DFT results

Compound; Space group; Method; Average distance from Co to its 7 nearest neighbors [Å]; Average distance from Mn to its 7 nearest neighbors [Å]
CoMn3B4; Pm, monoclinic; GGA-PBEsol; 2.120; 2.143